According to PBE0-D3(BJ)/SMD//B3LYP-D4 with no outer waters, the aqueous conversion of [Ru(C7H3NO4)(H2O)3]⁺ (distorted octahedral, doublet, ligand bound by 2 carboxyl O and 1 ring N) to [Ru(C7H4NO4)(OH)(H2O)3]⁺ (octahedral, doublet, ligand bound by 1 carboxyl O and 1 ring N, protonated at carboxyl O) (balanced by liquid water; ligand, in any protonation state: dipicolinate) (remark: not checked against measurements) has a standard Gibbs energy change at 25 °C of 33.4 kJ/mol.